With transition-state theory on r2SCAN+rVV10, we obtain for the reaction OH* + BuSH → SBu* + H2O (BuSH = butanethiol) on α-cristobalite SiO2(101) with 4.9 single silanols per nm² (1.63 nm² cell, gas at 10 Pa) (remark: this method missed its lab check on sticking probabilities) a log10 of the net rate per site in s⁻¹, ignoring competing reactions (150 °C) of -11.9, a log10 of the net rate per site in s⁻¹, ignoring competing reactions (250 °C) of -10.0, a log10 of the net rate per site in s⁻¹, ignoring competing reactions (350 °C) of -8.6 and a log10 of the net rate per site in s⁻¹, ignoring competing reactions (450 °C) of -7.6.
Calculations on the reaction F* + HfCl4 → Cl* + HfFCl3 on Si3N4 (amorphous, 4.3 F and 4.3 NH per nm² of surface) (1.16 nm² slab cell, gas phase at 10 Pa) with transition-state theory on HSE06-D3(BJ)//r2SCAN+rVV10 (remark: r2SCAN+rVV10 missed its lab check on sticking probabilities; its edge-sharing tetrahedra may be unusually reactive; one patch of a glass that a learned potential made; the slab has a lower form) yield a log10 of the net rate per site in s⁻¹, ignoring competing reactions (150 °C) of -1.7, a log10 of the net rate per site in s⁻¹, ignoring competing reactions (250 °C) of -1.4, a log10 of the net rate per site in s⁻¹, ignoring competing reactions (350 °C) of -1.3 and a log10 of the net rate per site in s⁻¹, ignoring competing reactions (450 °C) of -1.2.
With transition-state theory on HSE06-D3(BJ)//r2SCAN+rVV10, we obtain for the reaction Ge-H* + Si2H6 → Ge-SiH3* + SiH4 on H/Si0.5Ge0.5(100)-(2×1) (two H per dimer, one on each atom) (1.22 nm² slab cell, gas phase at 10 Pa) (remark: r2SCAN+rVV10 missed its lab check on sticking probabilities; one random arrangement of the alloy; with estimated vibrations) a log10 of the net rate per site in s⁻¹, ignoring competing reactions (150 °C) of -18.6, a log10 of the net rate per site in s⁻¹, ignoring competing reactions (250 °C) of -14.8, a log10 of the net rate per site in s⁻¹, ignoring competing reactions (350 °C) of -12.2 and a log10 of the net rate per site in s⁻¹, ignoring competing reactions (450 °C) of -10.3.
With transition-state theory on r2SCAN+rVV10, we obtain for the reaction [C4H9O3P]H* + Mo(NtBu)2(NMe2)2 → [C4H9O3P]Mo(NtBu)2(NMe2)* + HNMe2 (Mo(NtBu)2(NMe2)2 = bis(tert-butylimido)bis(dimethylamido)molybdenum) at a full inhibitor layer of butylphosphonic acid (bound by BuPO3H2 → PC4H10O3* + ½ H2; 5.9 per nm²), less one molecule per cell, on bare Mo(110) (1.54 nm² cell, gas at 10 Pa) (remark: not checked against measurements; from a constrained structure, not a true saddle; the final products' energy is unknown; the reference layer relaxed to a lower form; with estimated vibrations) a log10 of the net rate per site in s⁻¹, ignoring competing reactions (150 °C) of -52.7, a log10 of the net rate per site in s⁻¹, ignoring competing reactions (250 °C) of -43.8 and a log10 of the net rate per site in s⁻¹, ignoring competing reactions (350 °C) of -37.8.
With transition-state theory on rev-vdW-DF2//r2SCAN+rVV10, we obtain for the reaction Si-H* + Hf(NMe2)4 → Si-NMe2* + HfH(NMe2)3 (Hf(NMe2)4 = tetrakis(dimethylamido)hafnium) at a full inhibitor layer of butylphosphonic acid (bound by BuPO3H2 + H* → PC4H10O3* + H2; 5.1 per nm²) on H/Si(100)-(2×1) at one H per dimer atom (1.18 nm² slab cell, gas phase at 10 Pa) (remark: not checked against measurements; a surface atom is drawn up, over an unknown barrier; from a constrained structure, not a true saddle; other bonds change too; the final products' energy is unknown; with estimated vibrations) a log10 of the net rate per site in s⁻¹, ignoring competing reactions (150 °C) of -65.8, a log10 of the net rate per site in s⁻¹, ignoring competing reactions (250 °C) of -54.2 and a log10 of the net rate per site in s⁻¹, ignoring competing reactions (350 °C) of -46.4.
With transition-state theory on optB88-vdW//r2SCAN+rVV10, we obtain for the reaction HfCl4 → HfCl3* + Cl* on (0001)-oriented Ru with a (2×2) superstructure of hcp-bound O (one O per four surface Ru atoms) (1.01 nm² slab cell, gas phase at 10 Pa) (remark: r2SCAN+rVV10 missed its lab check on sticking probabilities; the product can fall back, so it assumes a further step that takes 1 s) a log10 of the net rate per site in s⁻¹, ignoring competing reactions (150 °C) of -1.0, a log10 of the net rate per site in s⁻¹, ignoring competing reactions (250 °C) of -0.8, a log10 of the net rate per site in s⁻¹, ignoring competing reactions (350 °C) of -0.7 and a log10 of the net rate per site in s⁻¹, ignoring competing reactions (450 °C) of -0.6.
With transition-state theory on rev-vdW-DF2//r2SCAN+rVV10, we obtain for the reaction HfCp2Me2 → Hf(C5H5)2Me* + Me* (HfCp2Me2 = bis(cyclopentadienyl)dimethylhafnium) at a full inhibitor layer of butanal (bound by butanal → C4H7O* + ½ H2; 4.0 per nm²) on clean (110) facet of W (1.48 nm² slab cell, gas phase at 10 Pa) (remark: not checked against measurements; a product has no bond to the surface, and might desorb; from a constrained structure, not a true saddle; other bonds change too; the inhibitors move aside, over an unknown barrier; the top may be a constrained point on the way into the layer; with estimated vibrations) a log10 of the net rate per site in s⁻¹, ignoring competing reactions (150 °C) of -1.7, a log10 of the net rate per site in s⁻¹, ignoring competing reactions (250 °C) of -1.8 and a log10 of the net rate per site in s⁻¹, ignoring competing reactions (350 °C) of -2.6.
With transition-state theory on r2SCAN+rVV10, we obtain for the reaction Ru(dmpd)2 → Ru(dmpd)* + dmpd* (Ru(dmpd)2 = bis(2,4-dimethylpentadienyl)ruthenium) on amorphous HfO2 surface with an OH density of 6.7 nm⁻² (1.19 nm² slab cell, gas phase at 10 Pa) (remark: this method missed its lab check on sticking probabilities; a lower path may exist; crowded by its periodic images; one patch of a glass that a learned potential made; other bonds change too; the product can fall back, so it assumes a further step that takes 1 s; the saddle may be that of another motion; with estimated vibrations) a log10 of the net rate per site in s⁻¹, ignoring competing reactions (150 °C) of -30.5, a log10 of the net rate per site in s⁻¹, ignoring competing reactions (250 °C) of -25.4, a log10 of the net rate per site in s⁻¹, ignoring competing reactions (350 °C) of -23.6 and a log10 of the net rate per site in s⁻¹, ignoring competing reactions (450 °C) of -22.3.
With transition-state theory on rev-vdW-DF2//r2SCAN+rVV10, we obtain for the reaction [C4H7O]* + Hf(NMe2)4 → NMe2* + [C4H7O]Hf(NMe2)3* (Hf(NMe2)4 = tetrakis(dimethylamido)hafnium) at a full inhibitor layer of butanal (bound by butanal → C4H7O* + ½ H2; 5.6 per nm²), less one molecule per cell, on pristine (100) surface of TiN (1.78 nm² slab cell, gas phase at 10 Pa) (remark: not checked against measurements; an unconfirmed saddle; the product can fall back, so it assumes a further step that takes 1 s; with estimated vibrations) a log10 of the net rate per site in s⁻¹, ignoring competing reactions (150 °C) of -33.4, a log10 of the net rate per site in s⁻¹, ignoring competing reactions (250 °C) of -31.1 and a log10 of the net rate per site in s⁻¹, ignoring competing reactions (350 °C) of -29.5.
Calculations on the reaction [C5H7O2]* + Ru(EtCp)2 → EtCp* + [C5H7O2]Ru(EtCp)* (Ru(EtCp)2 = bis(ethylcyclopentadienyl)ruthenium) at a full inhibitor layer of acetylacetone (enol) (bound by Hacac + OH* → C5H7O2* + H2O; 3.1 per nm²), less one molecule per cell, on amorphous Ta2O5 surface with an OH density of 4.7 nm⁻² (1.27 nm² slab cell, gas phase at 10 Pa) with transition-state theory on optB88-vdW//r2SCAN+rVV10 (remark: not checked against measurements; a lower path may exist; from a constrained structure, not a true saddle; one patch of a glass that a learned potential made; the constraint may raise the top; the product can fall back, so it assumes a further step that takes 1 s; the slab has a lower form; with estimated vibrations) yield a log10 of the net rate per site in s⁻¹, ignoring competing reactions (150 °C) of -38.8, a log10 of the net rate per site in s⁻¹, ignoring competing reactions (250 °C) of -31.1 and a log10 of the net rate per site in s⁻¹, ignoring competing reactions (350 °C) of -27.7.
With transition-state theory on optB88-vdW//r2SCAN+rVV10, we obtain for the reaction HfCpCl3 → Hf(C5H5)Cl2* + Cl* (HfCpCl3 = trichloro(cyclopentadienyl)hafnium) at a full inhibitor layer of acetylacetone (enol) (bound by Hacac → C5H7O2* + ½ H2; 2.7 per nm²), less one molecule per cell, on clean (111) facet of Cu (1.48 nm² slab cell, gas phase at 10 Pa) (remark: not checked against measurements; the inhibitors move aside, over an unknown barrier; the product can fall back, so it assumes a further step that takes 1 s; with estimated vibrations) a log10 of the net rate per site in s⁻¹, ignoring competing reactions (150 °C) of -3.7, a log10 of the net rate per site in s⁻¹, ignoring competing reactions (250 °C) of -5.6 and a log10 of the net rate per site in s⁻¹, ignoring competing reactions (350 °C) of -6.9.
Calculations on the reaction EtI → I* + C2H5* (EtI = iodoethane) on amorphous Al2O3 with 7.2 OH per nm² (1.11 nm² cell, gas at 10 Pa) with transition-state theory on r2SCAN+rVV10 (remark: this method missed its lab check on sticking probabilities; one patch of a glass that a learned potential made; other bonds change too; the product can fall back, so it assumes a further step that takes 1 s; the slab has a lower form; with estimated vibrations) yield a log10 of the net rate per site in s⁻¹, ignoring competing reactions (150 °C) of -9.5, a log10 of the net rate per site in s⁻¹, ignoring competing reactions (250 °C) of -10.2, a log10 of the net rate per site in s⁻¹, ignoring competing reactions (350 °C) of -10.8 and a log10 of the net rate per site in s⁻¹, ignoring competing reactions (450 °C) of -11.2.